Al8P2As3Sb3 [Cm], neutral As vacancy (site 2 of 3), 32-atom cell / r2SCAN / avg. 1NN radial relaxation around the defect (+ outward, − inward): -0.187 angstrom / largest displacement magnitude among host-lattice atoms: 0.543 angstrom
zirconium(II) iodide, nanosheet / PBEsol / ionization energy: 4.11 eV
orthorhombic calcium zirconium trioxide [No. 63], (010) surface plane, 15.5-Å-thick slab / HSE06 / ionization energy: 3.81 eV
orthorhombic Na$_3$Sr$_2$CaSb$_2$Bi [No. 38], (010) surface plane, 7.0-Å-thick slab / r2SCAN (remark: doubtful: it includes the strain energy of another functional's geometry) / E$_{surf}$: 0.69 J/m2
Pd3Se [Cmcm], (100) surface, 3.8 Å film / r2SCAN+SOC (remark: doubtful: it includes the strain energy of another functional's geometry) / E$_{surf}$: 1.41 J/m2
trigonal ZrRh$_3$Zn$_2$ [No. 164], (10-10) surface plane, 11.3-Å-thick slab / HSE03 / work function: 3.91 eV
CaZn [Pm-3m], (101) surface, 10.2 Å film / LDA / work function: 3.25 eV
Y4Sb3S [Cmmm], neutral Sb vacancy (site 1 of 2), 32-atom cell, from the pure elements / r2SCAN / defect formation energy: 3.68 eV